Simulation summary

According to r2SCAN+rVV10, a lone Ru adatom at an A step (square microfacet) of Ru(0001), with Ta at every third step-edge site (remark: this method missed its lab check on barriers; the slab's magnetism may be an artefact; the added element's arrangement is assumed) has a step-edge diffusion barrier (hopping along the step's foot) of 1.030 eV.